Calculated properties

## CaPrMnO4 (space group No. 39)
PBE+U results
average volume per atom: 13 Å³/atom

## BiOF (space group No. 70)
r2SCAN meta-GGA results
E_form: -1.9 eV/atom

## kesterite-type Cu2MgSnS4, (001) plane strained biaxially by +2%
DFT (PBE) results
lattice parameter along the a axis: 5.620 Å
lattice parameter c: 10.87 Å
crystal density: 3.855 g/cm³
mean NN distance: 2.370 Å
shortest center-to-vertex distance in the Mg coordination polyhedron: 2.472 Å
largest Mg–ligand distance in the first coordination shell: 2.472 Å

## Nb2CN (space group No. 129), uniaxial [001] strain of -0.8%
PET-OMAD-S (machine-learned potential) results
average volume per atom: 11 Å³/atom

## Nb5S8, sheet
DFT (PBE) results
work function Φ: 6.0 eV

## Pb2CoZnS4 (space group No. 123)
DFT (PBEsol) results
remark: doubtful
net spin moment: 0.2 μB/atom

## rutile TiO2 (space group No. 136), shear strain of +3% between the [001] and [100] directions
GW (G₀W₀@PBE) results
calculated band-gap energy: 3.1 eV
expt.: unstrained TiO2 (rutile, P42/mnm): band gap 3.1 eV (nominal reported gap)

## Hf3C2 (space group No. 194)
r2SCAN meta-GGA results
crystal density: 12.33 g/cm³
mean NN distance: 2.236 Å
lattice parameter along the a axis: 3.266 Å
lattice parameter c: 16.31 Å
mean distance between the Hf site and its first-shell neighbors: 2.275 Å

## SrSi (space group Pnma)
optB86b-vdW results
near-Fermi-level density of states (DOS, window half-width ≈ 0.2 eV): 0.302 states/eV per atom

## TiTaGe2 (space group No. 25)
DFT (PBEsol) results
E_form: -0.4 eV/atom

## In3GaTe2Se2 (space group No. 156)
PBE+D3(BJ) results
average volume per atom: 31 Å³/atom

## AuAlNBr (space group R3m)
vdW-DF-cx results
average volume per atom: 20 Å³/atom

## NaZnAs (space group No. 129), (001) plane strained biaxially by +0.75%
HSE06@PBE results
calculated band-gap energy: 1.3 eV

## LiAlSe2 (space group No. 166)
PBE+D3(BJ) results
average electron effective mass: 0.41 m_e

## TiSiC2 (space group P63mc)
DFT (PBEsol) results
calculated band-gap energy: 1.0 eV

## InGaAl2O6 (space group No. 146)
DFT (PBE) results
average volume per atom: 10 Å³/atom

## Mg10GeBi (space group No. 5), under 4.5 GPa pressure
DFT (PBEsol) results
near-Fermi-level density of states (DOS, window half-width ≈ 0.4 eV): 0.413 states/eV per atom

## AuHgPb8 (space group No. 21), (010) plane strained biaxially by +1.5%
DFT (PBE) results
remark: doubtful
DOS at the Fermi level: 0.456 states/eV per atom
elastic strain energy: 2.268 meV atom⁻¹

## Pb2ZrTiO6 (space group No. 25), (001) plane strained biaxially by +1%
DFT (PBE) results
average volume per atom: 14 Å³/atom

## chalcopyrite LiInTe2 (space group No. 122), (001) plane strained biaxially by +4.5%
DFT (PBEsol) results
average volume per atom: 34 Å³/atom

## YAl3Ga2N6 (space group No. 156), (0001) plane strained biaxially by -3.6%
PET-OMat-S (machine-learned potential) results
lowest optical phonon frequency at Γ (imaginary shown as negative): 83.83 cm^-1

## TaPtS4 (space group No. 10), under 3 GPa pressure
PBE+D3(BJ) results
largest Ta–ligand distance in the first coordination shell: 2.468 Å
dilatation ΔV/V: -6.011 %

## Co4InGa (space group No. 187)
MACE-MPA-0 (machine-learned potential) results
average volume per atom: 13 Å³/atom

## In3GaTeSe3 (space group No. 156), (0001) plane strained biaxially by +2.4%
PBE+D3(BJ) results
lattice parameter along the a axis: 4.126 Å
lattice parameter c: 32.88 Å
crystal density: 5.337 g/cm³
mean NN distance: 2.673 Å
shortest center-to-vertex distance in the Te coordination polyhedron: 2.808 Å
largest Te–ligand distance in the first coordination shell: 2.810 Å

## NaBiPI (space group No. 160)
r2SCAN meta-GGA results
lowest optical phonon frequency at Γ (imaginary shown as negative): 51.85 cm^-1

## Sn4SSe2Te (space group No. 47)
DFT-LDA results
remark: doubtful: it includes the strain energy of another functional's geometry
E_form: -0.4 eV/atom

## InAl5P6 (space group No. 25), fixed InAl5As6 cell
DFT (PBE) results
average electron effective mass: 0.35 m_e

## RuNi2Pb (space group No. 225)
DFT (PBEsol) results
E_form: 0.4 eV/atom

## Ti2Nb3N5 (space group No. 166)
DFT (PBE) results
near-Fermi-level density of states (DOS, window half-width ≈ 0.2 eV): 0.456 states/eV per atom
G_VRH: 149.0 GPa
VRH-averaged elastic modulus E: 382.6 GPa
c11: 477.7 GPa
c12: 175.8 GPa
c13: 226.6 GPa

## Hf4N3 (space group I4/mmm), -1% biaxial strain in the (001) plane
r2SCAN meta-GGA results
average volume per atom: 13 Å³/atom

## GeS, sheet, +1.5% biaxial strain in its plane
DFT (PBE) results
remark: doubtful: it relaxed to a cell whose proportions differ from the given one's by over 8%
calculated minimum direct band gap: 2.020 eV

## InGaO3 (space group R-3)
DFT (PBE) results
lattice parameter along the a axis: 5.298 Å
lattice parameter c: 14.30 Å
crystal density: 6.666 g/cm³
mean NN distance: 2.010 Å
shortest center-to-vertex distance in the Ga coordination polyhedron: 1.980 Å
largest Ga–ligand distance in the first coordination shell: 2.095 Å